First-principles data

- TlCdSbBr$_6$ (P312): DFT-PBEsol volume 34.8 Å³ per atom
- In$_3$Se$_4$ (C2/m): r2SCAN+D3(BJ) calculated band gap 0.00 eV; vs expt.: In3Se4 (phase not stated): optical gap 0.55 eV (approximate, self-doped n-type)